When a H interstitial in rock-salt CdS (Fm-3m) is calculated with r2SCAN with HSE06 band edges, the (+/0) CTL above the VBM is 1.23 eV and the (+/0) CTL below the CBM is 0.00 eV.
We ran HSE06 on an O monovacancy in C17H17ClN2O3 (P-1) (Wyckoff 2i, at 0.36 0.1 0.65 in direct coordinates) and found that its (0/−) CTL above the VBM is 3.13 eV and its (0/−) CTL below the CBM is 0.35 eV.